Calculated properties

A (101) thin film of BaCaAsF (thickness ≈ 8 Å, indices referred to the ordered cell, Cd substituted for the outermost Ca) was studied in DFT-HSE06, where its calculated E_g (direct) equals 2.036 eV.
The (11-20) surface plane of NiAgCu2Al6 (No. 156) (t_film = 8.3 Å) was studied in PET-OMat-S (machine-learned potential), where its γ_surf equals 1.1 J/m^2.
Within MS1, Bi substituting for Se in AgIn2PSe2 (I-4m2) (1 in 10) is found to have a total magnetic moment per cell of 0.927 μ_B and a largest on-site spin moment of 0.225 μ_B.
The (010) surface plane of Sc6AsS5 (No. 12) (t_film = 5.5 Å) was studied in BEEF-vdW, where its WF equals 3.2 eV.